Simulation summary

compound, space group, case, functional, remark, result
AlN, P63mc, "ordered alloy with Y on 1 of 4 Al sites, wurtzite structure, neutral Al3YN4 cell of symmetry P3m1, Y fills whole (0001) planes, in tension along [0001], other stresses relaxed", r²SCAN, "the cell distorts with no load, and only one orientation of that was followed; a plane has slipped, so the cell is no longer wurtzite; on a k-mesh that may miss the band edges", calculated E_LUMO − E_HOMO at tensile strain ε = 12.5% (0 in case of carrier doping by the impurity) 2.89 eV; calculated E_LUMO − E_HOMO at tensile strain ε = 13.8% (0 in case of carrier doping by the impurity) 2.79 eV; calculated E_LUMO − E_HOMO at tensile strain ε = 15% (0 in case of carrier doping by the impurity) 2.61 eV; calculated E_LUMO − E_HOMO at tensile strain ε = 16.2% (0 in case of carrier doping by the impurity) 2.38 eV; calculated E_LUMO − E_HOMO at tensile strain ε = 17.5% (0 in case of carrier doping by the impurity) 1.95 eV
reaction MoCp2Cl2* → MoCp2Cl* + Cl* on Mo(110) precovered with 5.7 CH3 per nm², -, supercell area of 1.75 nm², r²SCAN+rVV10//rev-vdW-DF2, the same calculation in rev-vdW-DF2 missed its lab check on clean surfaces' barriers; any barrier to entering the layer is left out, transition-state energy referenced to the vapor-phase reactant -0.91 eV
amorphous Ga-Zn oxide (Ga:Zn = 1:2), -, "Ga atom (neighbours O at 1.82, 1.88 and 1.88 Å; nearest metal Zn at 2.74 Å; 1.73 Å from the defect) with the most spin in its sphere at an O vacancy holding one H (charge 0; as H on metal; the missing O was bonded to 1 Ga and 2 Zn; nearest metals Zn at 1.2 Å, Ga at 1.7 Å, Zn at 2.5 Å, Zn at 3.3 Å and Ga at 3.4 Å)", HSE06 on r²SCAN geometries, a learned potential made the glass; it may ionize in a larger cell; this form is never the stable one in HSE06, s contribution to the local spin moment in the PAW sphere 0.099 electrons; on-site p spin magnetisation within the PAW radius 0.098 electrons; d-orbital spin population in the atom's PAW sphere 0.006 electrons
amorphous In-Ga-Zn-O (In:Ga:Zn = 5:1:6), -, "Zn atom (bonded to 4 O at 1.91 to 1.98 Å), pristine, quenched model 6", LAK on r²SCAN geometries, such values missed their lab check; a learned potential made the glass, ⁶⁷Zn quadrupole coupling constant (C_Q) -8.1 MHz
Al3GaP4, P-43m, "Ru substituting for Ga (Ru_{Ga}), ordered phase of the alloy", r²SCAN with HSE06 band edges, less sure for a partly filled d or f shell, charge-state transition level (1+/0) referenced to the VBM 1.13 eV; charge-state transition level (1+/0) under the CBM 1.18 eV; charge-state transition level (0/1-) referenced to the VBM 1.81 eV; charge-state transition level (0/1-) under the CBM 0.50 eV
polar o-HfO2 with 6.25% of the cations replaced by La and 1.56% of the O sites left vacant as compensation, -, "Hf30La2O63 SQS (one configuration), (111) film strained biaxially by -2%, collective polarization reversal, anions crossing the cation planes, Pbcm-mediated", HSE06 on r²SCAN+rVV10 geometries, not checked against measurements, polarization switching barrier 165.3 meV per formula unit
polar orthorhombic HfO2, Pca2_1, "Y–Si complex (Y_{Hf}–Si_{Hf}), charge 0, spin 1/2, about C1 symmetry, nucleus: Hf with 7 O at 2.03 to 2.37 Å, 2.05 Å from the atom with the most spin", DD-PBE0 on HSE06 geometries, "a lower, rearranged state exists; the electron may be partly the host's own; the isotropic part lacks core polarization", Hf-177 isotropic HFCC -14.8 MHz; dipolar ¹⁷⁷Hf hyperfine coupling constant T (A∥ = a_iso + 2T) -0.50 MHz
ZrHfO4, Pc, "W substituting for Hf (W_{Hf}), polar orthorhombic phase, Hf and Zr in alternate (001) planes, charge +1, spin 1/2, about C1 symmetry, nucleus: O with 1 W at 2.03 Å, 1 Hf at 2.09 Å and 1 Zr at 2.20 Å, 2.03 Å from the atom with the most spin", r²SCAN on HSE06 geometries, -, ¹⁷O quadrupolar coupling constant CQ 2.92 MHz; spin density integrated over the atom's Voronoi cell 0.026 electrons
"Si(100)-(2×1), with one H on each dimer atom", -, "C atom (in C4H9O; bonded to 2 H and 2 C; one of 2 alike) of reacted butanal (turned into C4H9O (with H from the slab, on Si)), coverage 0.85 per nm²", PBEsol ΔSCF on r²SCAN+rVV10 geometries, not checked against measurements; other products may be lower, "core-level C 1s binding-energy shift (relative to C bonded to 2 H and 2 C in gaseous butanal, a mean over 2 such atoms) -1.83 eV"
amorphous In-Ga-Zn-O (In:Ga:Zn = 10:1:1), -, "In atom (bonded to 7 O at 2.10 to 2.56 Å), pristine, quenched model 6", r²SCAN with semicore states, "such values missed their lab check, which had only other elements; a learned potential made the glass", ¹¹⁵In NQCC (C_Q) -215 MHz
(101) surface of α-cristobalite SiO2 with 4.9 Q³ silanols/nm², -, "band of the antisymmetric N-C stretch of CH3 bonded to N (3 modes per cell) at the reacting site after the step B-O-H* + Hf(NMe2)4 → B-O-Hf(NMe2)3* + HNMe2 (earlier: BCl3 binds at O-H and loses Cl as HCl, then H2O replaces the grafted group's Cl with OH, releasing HCl (twice)), 1.6 nm² surface cell", r²SCAN+rVV10, the product may have lower forms, "⟨d⟩ of the stretching bonds 1.451 Å; k∥ (Cartesian, interatomic, along the bond) 20.2 eV/Å²"
"freestanding Hf0.5Zr0.5O2 membrane with (-111) faces and 6 cation layers, derived from the monoclinic P21/c polymorph", -, "Hf and Zr in alternate planes, bare, 1 Mg on Hf sites and 1 O vacancy per 44 Å² cell, dopants in the outermost cation layer", LDA on r²SCAN+rVV10 geometries, not checked against measurements, "Mg substitution energy, rocksalt MgO consumed and monoclinic HfO2 produced 0.316 eV per Mg; dopant-induced shift in the vacuum-level step ΔE_vac (dopant side minus far side) -0.26 eV"
dissociation of adsorbed SiH2F2 into adsorbed SiHF2 and adsorbed H on the Si-terminated (021) surface of ZrSi2 (c < a < b setting), -, -, rev-vdW-DF2, this method missed its lab check; DFT didn't follow the whole path, activation barrier relative to the adsorbed reactant 0.23 eV; transition-state energy referenced to the vapor-phase reactant -0.11 eV
amorphous In-Ga-Zn-O (In:Ga:Zn = 2:3:1), -, "Ga atom (bonded to 4 O; 3.22 Å from the defect) at interstitial H (charge +1; as a hydroxyl; nearest metals Ga at 2.5 Å, In at 2.6 Å, In at 2.8 Å, In at 2.8 Å and In at 3.1 Å)", r²SCAN, "not checked against measurements; a learned potential made the glass; without the cell's charged background, about 0.2 eV higher per unit of positive charge; with the core hole its sign may differ", "initial-state Ga 1s core-level binding energy shift relative to the Ga average in the defect-free film -0.24 eV; initial-state contribution to the Ga 1s binding energy shift, referenced to the same atom with no defect present 0.08 eV"
amorphous In-Ga-Zn-O (In:Ga:Zn = 2:1:2), -, "O atom (bonded to 2 In and 1 Zn; to 3 In and 1 Zn without the defect; 3.02 Å from the defect) at interstitial H (charge +1; as a hydroxyl; nearest metals Zn at 2.5 Å, Zn at 2.5 Å, Ga at 2.5 Å, In at 2.7 Å and In at 3.2 Å)", HSE06 on r²SCAN geometries, such values missed their lab check; a learned potential made the glass, ¹⁷O QCC (C_Q) 5.49 MHz
Al3Zr, I4/mmm, "D0₂₃ type, tensile loading in the [100] direction under uniaxial stress", RPBE, not checked against measurements; in r2SCAN an instability sets in before the peak, ε_eng at peak tensile stress 20 %
amorphous In-Ga-O with In:Ga = 2:1, -, "O atom (bonded to 4 In; 2.55 Å from the defect) at interstitial H (charge -1; as H on metal; nearest metals In at 1.8 Å, In at 2.0 Å, In at 3.0 Å, In at 3.4 Å and Ga at 3.5 Å)", HSE06 on r²SCAN geometries, such values missed their lab check; a learned potential made the glass; usually not the lowest form at this charge; includes a lasting rearrangement of the glass, ¹⁷O QCC (C_Q) 1.92 MHz
BH3* → BH2* + H* on Rh(211) precovered with 5.6 Cl/nm², -, supercell area of 1.07 nm², harmonic transition-state theory on r²SCAN+rVV10//rev-vdW-DF2, the same calculation in rev-vdW-DF2 missed its lab check on clean surfaces' barriers; the slab's lower magnetic state isn't used, "log10 of the forward rate constant in s⁻¹ at 200 °C 10.6; log10 of the forward rate constant in s⁻¹ at 300 °C 11.2; log10 of the forward rate constant in s⁻¹ at 400 °C 11.5; log10(k_rev/s⁻¹) at 300 °C, per site at unit coverages 6.6"
monoclinic (P21/c) Hf0.5Zr0.5O2 with N on 3.12% of the anion sites and compensating vacancies on 1.56% of the O sites, -, "clamped to the polar phase's (001) plane at -2% biaxial strain, in its own lowest orientation, one quasi-random Hf16Zr16O61N2 cell", LDA, not checked against measurements, "min(apc, bpc, cpc) 4.899 Å; intermediate pseudocubic lattice parameter 5.090 Å; max(apc, bpc, cpc) 5.323 Å"
(2×1)-reconstructed Si0.5Ge0.5(100) surface with every dimer atom capped by a single Cl, -, "recoil ejection of SiCl from the surface, Si at z_top − 2.10 Å (z_top = highest atom), SiCl kicked as one unit along the outward normal, bonded to the surface via 2 Si-Si and 1 Si-Ge, A = 1.22 nm², T = 0 K, 8.721 eV recoil, single trajectory", r²SCAN molecular dynamics, -, SiCl height at 120.33 fs relative to its initial position 3.51 Å; SiCl height at 151.7 fs relative to its initial position 4.04 Å
the reaction SiCl4* → SiCl3* + Cl* on Ni-terminated δ-Ni2Si(100) (axes b < a < c) precovered with 7.6 O per nm², -, 1.05 nm² cell, rev-vdW-DF2, this method missed its lab check on clean surfaces' barriers; the layer has a lower arrangement that the search missed; the surface itself rearranges; counts from the reactant's rearranged layer; may include a further rebuilding of the surface; the clean surface's value is doubtful; it binds differently on the clean surface, "ΔΔE_TS (covered − clean, each vs. gas phase) 0.51 eV"
ZB Al0.75Sc0.25N containing 4.17% calcium and 4.17% hafnium (cation basis), -, "fully relaxed, single Al32Sc12Hf2Ca2N48 SQS", r²SCAN+rVV10, not checked against measurements, relative energy (wurtzite phase = 0) 127.1 meV per formula unit
sinoite (Si2N2O), -, "O antisite on the N site (O_{N}), M_tot = 0 μ_B at q = +1, M_tot = 1 μ_B at q = 0", HSE06, one charge is never the lowest (negative U), configuration coordinate displacement ΔQ for the +1/0 transition 5.35 amu^½ Å; largest atomic displacement between the +1 and 0 charge states 0.92 Å
gas-phase ligand-exchange reaction AlF3 + GeH4 → AlHF2 + GeH3F, -, -, CCSD(T)//ωB97X-D3(BJ), not checked against measurements, heat of reaction ΔH at 298 K 119.1 kJ mol⁻¹